formula  space group  case  theory  result
orthorhombic Cs2AgAuTiS4  No. 21  under 1.5 GPa  PBEsol  lowest zone-centre optic mode frequency (negative when imaginary) 38.36 cm^-1; average electronic part of the relative permittivity 5.950; orientationally averaged refractive index in the long-wavelength limit 2.439
tetragonal AgCuMgSnTe4  No. 82  ε_[001] = +2%, uniaxial  PBEsol  lowest zone-centre optic mode frequency (negative when imaginary) 35.30 cm^-1
tetragonal Ga4GeAs2Se  No. 121  -  SevenNet-0 (machine-learned potential)  lowest zone-centre optic mode frequency (negative when imaginary) 71.80 cm^-1
orthorhombic AlInO2Cl2  No. 25  -  vdW-DF3-opt1  lowest zone-centre optic mode frequency (negative when imaginary) 69.54 cm^-1
LaYCu2O4  P-3m1  -  PBEsol  lowest zone-centre optic mode frequency (negative when imaginary) 32.98 cm^-1; average electronic part of the relative permittivity 5.038; orientationally averaged refractive index in the long-wavelength limit 2.245; extraordinary minus ordinary refractive index -0.116
monoclinic IrAg2Co3  No. 10  -  r2SCAN  lowest zone-centre optic mode frequency (negative when imaginary) 51.94 cm^-1
monoclinic Ca2HfZrSb4  No. 10  -  PET-OMat-S (machine-learned potential)  lowest zone-centre optic mode frequency (negative when imaginary) 46.64 cm^-1
Ga3AlN2P2  Cm  -0.75% uniaxial strain along [010]  PBEsol  lowest zone-centre optic mode frequency (negative when imaginary) 76.98 cm^-1
SrCaNI  P-3m1  -  MACE-MPA-0+D3(BJ) (machine-learned potential)  lowest zone-centre optic mode frequency (negative when imaginary) 51.01 cm^-1
La2ScAg3  P4/mmm  -  PBEsol  lowest zone-centre optic mode frequency (negative when imaginary) 52.96 cm^-1
chalcopyrite MgGeAs2  -  under 1.5 GPa  PET-OMat-S+D3(BJ) (machine-learned potential)  lowest zone-centre optic mode frequency (negative when imaginary) 56.91 cm^-1
hexagonal ScPt2Al3  No. 191  -  r2SCAN  lowest zone-centre optic mode frequency (negative when imaginary) 11.74 cm^-1